Calculated properties

Calculations on a neutral Ir monovacancy in Ir₂Sc₃Sn (No. 123) (supercell of 24 atoms) with optPBE-vdW yield a N(E) within ~0.4 eV of EF of 0.618 states/eV per atom. With GAM, we obtain for a neutral O interstitial defect in C₂HfN₂Ti₃ (No. 166) (supercell of 32 atoms) a N(E) within ~0.4 eV of EF of 0.329 states/eV per atom. Calculations on Al₅CoTaTi₃ (No. 99) with AM05 yield a N(E) within ~0.4 eV of EF of 0.724 states/eV per atom. With BEEF-vdW, we obtain for an Ir-for-Au substitution in A15 AuTa₃ (1/8 substitution) a N(E) within ~0.4 eV of EF of 1.072 states/eV per atom. With DFT-PBEsol, we obtain for Hf3Rh4Ni (P4/mmm) a N(E) within ~0.4 eV of EF of 0.656 states/eV per atom. Calculations on a neutral Pt-on-Cu antisite defect in AgAl₉CuPt (No. 99) (supercell of 48 atoms) with DFT-PBEsol yield a N(E) within ~0.4 eV of EF of 0.300 states/eV per atom. Calculations on Cu substituting for Ni (site 3 of 4) in Fe6PtPdNi4 (P4mm) (25% Cu) with WC yield a N(E) within ~0.4 eV of EF of 0.814 states/eV per atom, a DOS spin polarization near EF of -43.28 %, a total spin magnetic moment of the cell of 18.52 μB and a largest atomic spin magnetic moment of 2.726 μB. Calculations on a neutral Ti-on-Co antisite defect (site 2 of 4) in Al₂Co₈TiW (No. 156) (supercell of 36 atoms) with BEEF-vdW yield a N(E) within ~0.4 eV of EF of 1.300 states/eV per atom, a DOS spin polarization near EF of -22.64 %, a total spin magnetic moment of the cell of 19.59 μB and a largest atomic spin magnetic moment of 1.351 μB.